DFT results

HSE predicts that AlB3N2As2 in P-6m2 has a theoretical electronic band gap of 0.00 eV.
r2SCAN+D3(BJ) gives C12H4P2Se2 in P-1 (at p = 6 GPa) (remark: doubtful: the cell isn't fully relaxed) an atomic volume of 11.2 A^3/atom.
r²SCAN predicts that Hf2Mg2C in R-3m (on the lattice of Hf2In2C) has an electronic density of states near the Fermi level (within about 0.2 eV) of 0.397 states/eV per atom.
HSE06+BSE gives BaO2PbS2Zn2 in P3m1 a refractive index at 589 nm including excitonic effects of 2.666.
LAK predicts that Hf2O8TiW in C222 (remark: doubtful: it includes the strain energy of another functional's geometry) has a formation energy per atom of -3.27 eV/atom.
SevenNet-l3i5 (machine-learned potential) gives Y2Pt2In in P4/mbm (remark: without LO-TO splitting) a highest optical phonon frequency at Γ of 176 cm⁻¹.
r2SCAN+D3(BJ) predicts that InSSn in R-3m has an electronic density of states near the Fermi level (within about 0.2 eV) of 0.101 states/eV per atom.
PET-OMat-S (machine-learned potential) predicts that MoTaV4 in Cmmm has an isotropic shear modulus μ (Hill approximation) of 46.18 GPa, an E_VRH of 127.8 GPa, a VRH Poisson's ratio of 0.384, an isotropic aggregate V_P of 5.206 km s⁻¹, a transverse acoustic velocity v_T in polycrystalline form of 2.260 km s⁻¹ and a Debye temperature from elastic constants of 310.2 K.
optPBE-vdW gives CdRu4Y6Zn in P4/mmm (-2.25% axial strain in the [001] direction) an electronic density of states near the Fermi level (within about 0.4 eV) of 0.643 states/eV per atom.
r²SCAN gives AlBSb2 in R3m (biaxially strained by +2.25% in the (10-10) plane) (remark: doubtful: two programs disagree under PBEsol) an E_strain of 11.50 meV per atom.
BLYP predicts that Ag2MnO6Se in R3 (120° spin spiral) has a largest on-site spin moment of 2.448 μB and an energy relative to the ferromagnetically initialized state of -1.478 meV per Mn atom.
r2SCAN+rVV10 gives Ca5I6Se2 in C2/m an electron effective mass of 0.64 mₑ.